Computed values

With r2SCAN+rVV10, we obtain for CuSbAs2 (211) (I-42d, tetragonal) a surface energy of 0.7 J/m2.
Calculations on LiPt4CuZnAl (113) (P4/mmm, tetragonal) with DFT-PBEsol yield a surface energy of 1.7 J/m2.
Calculations on the (1-20) surface of LiGdHg14Be4Se20 (P1) with r2SCAN+rVV10 yield a surface energy of 0.4 J/m2.
Calculations on SrGa2SeS3 (311) (Fddd, orthorhombic) with DFT (r2SCAN) yield a surface energy of 0.5 J/m2.
Calculations on ZnBeSiO4 (01-12) (R3, rhombohedral) with DFT (r2SCAN) yield a surface energy of 1.5 J/m2.
With r2SCAN+rVV10, we obtain for the (0001) facet of BaThO3 (barium thorate) (R-3, rhombohedral) a surface energy of 0.7 J/m2.
Calculations on Cs2Rb2NaSnWO3F9 (11-20) (R3m, rhombohedral) with DFT (r2SCAN) yield a surface energy of 0.3 J/m2.
Calculations on La3Ti20N30 (101) (P2/m, monoclinic) with DFT (r2SCAN) yield a surface energy of 1.0 J/m2.
Calculations on ThTiN2 (110) (Pnma, orthorhombic) with DFT (r2SCAN) yield a surface energy of 1.7 J/m2.
With DFT (r2SCAN), we obtain for GaAlO3 (100) (P2_1/c, monoclinic) a surface energy of 1.6 J/m2.
With DFT (r2SCAN), we obtain for Ti4AlO2 (20-21) (P6_3/mmc, hexagonal) a surface energy of 1.9 J/m2.
With r2SCAN+rVV10, we obtain for AcSe (100) (Fm-3m, cubic) a surface energy of 0.7 J/m2.
Calculations on AgCu2O4 (110) (P2_1/c, monoclinic) with DFT (r2SCAN) yield a surface energy of 0.8 J/m2.
Calculations on Ra2P (10-14) (R-3m, rhombohedral) with r2SCAN+D4 yield a surface energy of 0.3 J/m2.
Calculations on Ba2SrMgTa2O9 (01-12) (P3m1, trigonal) with DFT (r2SCAN) yield a surface energy of 1.1 J/m2.
With DFT (r2SCAN), we obtain for the (11-21) surface of ErMgAg (P-62m) (another cut) a surface energy of 1.1 J/m2.
With DFT (r2SCAN), we obtain for ZnBeTe2 (110) (Pna2_1, orthorhombic) a surface energy of 0.3 J/m2.
With r2SCAN+rVV10, we obtain for PbCdBr4 (021) (P2/c, monoclinic) a surface energy of 0.2 J/m2.
Calculations on Cu2SiSe3 (10-10) (P3_1, trigonal) with DFT (r2SCAN) yield a surface energy of 0.4 J/m2.
Calculations on the (001) surface of Tl2LaCl5 (Pnma) with r2SCAN+rVV10 yield a surface energy of 0.3 J/m2.
With DFT (r2SCAN), we obtain for Li2Zn5TiS8 (120) (P-4, tetragonal) a surface energy of 0.7 J/m2.
With r2SCAN+rVV10, we obtain for GaGe2Bi (114) (I-42d, tetragonal) a surface energy of 0.8 J/m2.
With DFT (r2SCAN), we obtain for hexagonal gallium(III) sulfide (10-10) a surface energy of 0.5 J/m2.
Calculations on the (111) surface of RuGaAl (Fdd2) with DFT (r2SCAN) (remark: may be polar) yield a surface energy of 2.0 J/m2.